DFT results

r²SCAN predicts that LaO6Pb2Ta (space group R-3) has a heat of formation of -2.57 eV atom⁻¹.

r²SCAN+D3(BJ)-ATM predicts that C8H6S2 (space group P21/c) has a heat of formation of 0.00 eV atom⁻¹.

GGA-PBEsol predicts that Ag2HfSe3 (space group C2/m) has a heat of formation of -0.65 eV atom⁻¹.

r²SCAN gives Ba2FInO3 (space group P4/nmm) a heat of formation of -2.85 eV atom⁻¹.

MACE-MPA-0 (machine-learned potential) gives CuHgScTe3 (space group Cm) a heat of formation of -0.48 eV atom⁻¹.

r²SCAN+rVV10 predicts that Hf4InC2Sb (space group P-6m2) (remark: doubtful: it includes the strain energy of another functional's geometry) has a heat of formation of -0.88 eV atom⁻¹.

PET-OMAD-S+D3(BJ) (machine-learned potential) predicts that LiInGeS4 (space group I-4) has a heat of formation of -0.77 eV atom⁻¹.

LDA gives TiNiAl6 (space group C2) (remark: doubtful: it includes the strain energy of another functional's geometry) a heat of formation of -0.30 eV atom⁻¹.

LDA predicts that CuGeO3 (space group R3c) (remark: doubtful: it includes the strain energy of another functional's geometry) has a heat of formation of -1.37 eV atom⁻¹.

PET-OMAD-S (machine-learned potential) gives Hg6PbTe7 (space group R3m) a heat of formation of -0.13 eV atom⁻¹.

TM gives Sr4ZnCdPb4O2S12 (space group P-4) (remark: doubtful: it includes the strain energy of another functional's geometry) a heat of formation of -1.04 eV atom⁻¹.

r²SCAN+SOC predicts that GaRhZr (space group P-62m) has a heat of formation of -0.90 eV atom⁻¹.